First-principles data

1. UTcC2 in Pnma, (001) surface, 11.0 Å film: PBEsol work function 4.69 eV
2. MgPd2As, (001) film, about 8 Å thick (on the ordered crystal's own axes), with In for the outermost Mg: HSE06 work function 4.69 eV
3. PdNbSi(0 1 0) surface in Pnma, d_slab = 9.4 Å: r2SCAN+D3(BJ)-ATM work function 4.42 eV
4. Co₉NbTa₂(0001) surface in R3̄m, d_slab = 18.5 Å: HSE06 (remark: doubtful) work function 4.99 eV
5. ordered Hf₀.₅Zr₀.₅TaSe₄, isolated sheet: HSE12s work function 4.98 eV
6. ScSbTe(0 1 0) surface in Pnma, d_slab = 4.0 Å: optPBE-vdW work function 4.72 eV
7. RuV₂Ti(1 1 0) surface in F4̄3m, d_slab = 6.4 Å: PBEsol work function 4.64 eV
8. In₂Ca₂Sr₂N(1 1 0) surface in I4₁/amd, d_slab = 3.6 Å: r2SCAN work function 2.31 eV
9. MoW₂N₃(112̄0) surface in P6̄m2, d_slab = 4.3 Å: r2SCAN+rVV10 work function 4.42 eV
10. Al₃RhIr₂Hf₃(101̄0) surface in P6̄2m, d_slab = 12.4 Å: PBEsol work function 4.24 eV
11. MgHfPtZn in F-43m, (110) surface, 6.8 Å film: HSE06 work function 4.05 eV
12. TaMgN₂(1 0 1) surface in I4₁/amd, d_slab = 11.5 Å: MS-B86bl work function 2.68 eV
13. Al₃Ni₃PtCo(1 1 0) surface in P4mm, d_slab = 4.0 Å: HSE06 work function 4.76 eV
14. TiTaW2 in F-43m, (110) surface, 6.7 Å film: N12 work function 4.44 eV
15. Sn₆Ni₄Y(0 0 1) surface in I4̄2m, d_slab = 13.9 Å: HSE06 work function 4.56 eV
16. AlCoLa(0 1 0) surface in P2₁/c, d_slab = 8.8 Å: r2SCAN+rVV10 work function 3.31 eV